Computed values

Q: What does r2SCAN meta-GGA give for the (101) surface of Sr3Nb2O7 (I4/mmm) (ending in Sr over O, Sr and O)?
A: The vacuum work function is 2.33 eV.

Task: estimate the r2SCAN meta-GGA result for the (001) surface of Tm2Mo3Si4 (P21/c) (ending in Mo over Tm).
Answer: vacuum work function 3.59 eV

Q: What does r2SCAN meta-GGA give for the (110) surface of Zr2Cr3Mn (C2/m) (ending in half a plane of Cr over Zr)?
A: The vacuum work function is 3.18 eV.

Q: What does r2SCAN+rVV10 give for the (011) surface plane of Bi3Ba2 (Immm, orthorhombic) (Bi-terminated, with Ba beneath)?
A: The vacuum work function is 3.29 eV.

Q: What does r2SCAN meta-GGA give for the (0001) surface plane of Bi2TiZr6 (P-62m, hexagonal) (Zr3Ti-terminated, with Zr3Bi2 beneath)?
A: The vacuum work function is 3.16 eV.

Task: estimate the r2SCAN meta-GGA result for the (101) surface plane of GaRh2BaGe (I4mm, tetragonal) (Ga-terminated, with Rh beneath).
Answer: vacuum work function 4.12 eV

Task: estimate the r2SCAN+rVV10 result for the (301) surface plane of Ca8Sb5Te (I-4, tetragonal) (CaSbTe-terminated, with 2 Ca beneath).
Answer: vacuum work function 4.21 eV

Q: What does r2SCAN meta-GGA give for the (11-21) surface plane of SnIrHf (P-62m, hexagonal) (Ir-terminated, with Sn beneath)?
A: The vacuum work function is 4.54 eV.

Task: estimate the r2SCAN meta-GGA result for the (110) surface plane of V4Mg2O9 (C2/c, monoclinic) (terminated by half a plane of Mg2O3, with V2O3 beneath).
Answer: vacuum work function 3.63 eV

Task: estimate the r2SCAN meta-GGA result for the (100) surface plane of Zn2CuIr (P4/mmm, tetragonal) (IrZn-terminated, with CuZn beneath).
Answer: vacuum work function 4.96 eV

Task: estimate the r2SCAN meta-GGA result for the (101) surface of Ba2SrRuO6 (I4/m) (ending in half a plane of O over Ba, O and O).
Answer: vacuum work function 3.88 eV

Task: estimate the r2SCAN meta-GGA result for the (100) surface plane of RuSnTe (P2_1/c, monoclinic) (Sn-terminated, with Ru beneath).
Answer: vacuum work function 4.27 eV

Task: estimate the r2SCAN meta-GGA result for the (001) surface of YAlSi (Cmcm) (ending in half a plane of Al over YSi).
Answer: vacuum work function 3.99 eV

Q: What does r2SCAN meta-GGA give for the (110) surface plane of CuBaSi (P2_13, cubic) (terminated by half a plane of Ba, with CuBaSi beneath)?
A: The vacuum work function is 2.00 eV.

Task: estimate the r2SCAN meta-GGA result for the (131) surface plane of Pt2PdCaO6 (Cmmm, orthorhombic) (O-terminated, with CaPtO2 beneath).
Answer: vacuum work function 5.28 eV

Task: estimate the r2SCAN meta-GGA result for the (10-11) surface plane of Pb2Ni3S2 (R-3m, rhombohedral) (terminated by half a plane of NiPb, with S beneath).
Answer: vacuum work function 4.44 eV

Q: What does r2SCAN meta-GGA give for the (101) surface plane of Zn3Rh4Hf (P4/mmm, tetragonal) (terminated by half a plane of Zn, with 2 Rh beneath)?
A: The vacuum work function is 4.50 eV.

Task: estimate the r2SCAN meta-GGA result for the (10-11) surface plane of NiAs-type CoSe (P6_3/mmc, hexagonal) (terminated by half a plane of Co, with Se beneath).
Answer: vacuum work function 5.28 eV

Task: estimate the r2SCAN meta-GGA result for the (0001) surface plane of Al2Ag3La (P6/mmm, hexagonal) (LaAl2-terminated, with 3 Ag beneath).
Answer: vacuum work function 3.48 eV

Q: What does r2SCAN meta-GGA give for the (010) surface plane of GaAuCu2 (Pmmn, orthorhombic) (terminated by 2 Cu, with AuGa beneath)?
A: The vacuum work function is 4.50 eV.

Task: estimate the r2SCAN meta-GGA result for the (001) surface of FeNiP6 (C2/m) (ending in P over 2 P).
Answer: vacuum work function 5.10 eV

Task: estimate the r2SCAN meta-GGA result for the (10-1) surface plane of Al2La2Ge3 (C2/m, monoclinic) (Ge-terminated, with Al beneath).
Answer: vacuum work function 3.37 eV

Q: What does r2SCAN meta-GGA give for the (0001) surface plane of Ni5Pr (P6/mmm, hexagonal) (PrNi2-terminated, with 3 Ni beneath)?
A: The vacuum work function is 3.69 eV.

Q: What does r2SCAN meta-GGA give for the (010) surface plane of AuAg3F12 (P-1, triclinic) (terminated by 2 F, with 2 F and F beneath) (remark: The work function lies outside the usual range, so it may be wrong)?
A: The vacuum work function is 10.40 eV.